DFT results

4H-silicon carbide, arsenic in an interstitial position by r2SCAN meta-GGA (remark: the spin is unsure; a lower state may be missing; the guest may have taken a host atom's site) -> unpaired-spin count for q = +5 0.0, unpaired-spin count for q = +2 1, unpaired-spin count for q = +1 0.0, unpaired-spin count for q = 0 1, unpaired-spin count for q = -1 0.0
2H-WS2 (P63/mmc), interstitial Ta by r²SCAN+rVV10 (remark: the spin is unsure; a lower state may be missing) -> unpaired-spin count for q = +2 3, unpaired-spin count for q = -1 4, Ta site-projected magnetic moment inside the PAW augmentation sphere, defect charge +2 1.68 Bohr magnetons, Ta site-projected magnetic moment inside the PAW augmentation sphere, defect charge -1 1.36 Bohr magnetons
wurtzite gallium nitride (P6₃mc), phosphorus in an interstitial position by r2SCAN meta-GGA (remark: the spin is unsure; a lower state may be missing) -> unpaired-spin count for q = +3 0.0, unpaired-spin count for q = +1 0.0, unpaired-spin count for q = 0 1, unpaired-spin count for q = -1 0.0, P site-projected magnetic moment inside the PAW augmentation sphere, defect charge 0 0.29 Bohr magnetons
disilicon dinitride oxide (Cmc2₁), chromium on the silicon site by r2SCAN meta-GGA -> unpaired-spin count for q = -4 4, Cr site-projected magnetic moment inside the PAW augmentation sphere, defect charge +1 1.03 Bohr magnetons, Cr site-projected magnetic moment inside the PAW augmentation sphere, defect charge 0 1.77 Bohr magnetons, Cr site-projected magnetic moment inside the PAW augmentation sphere, defect charge -1 2.54 Bohr magnetons, Cr site-projected magnetic moment inside the PAW augmentation sphere, defect charge -2 3.19 Bohr magnetons, Cr site-projected magnetic moment inside the PAW augmentation sphere, defect charge -3 2.74 Bohr magnetons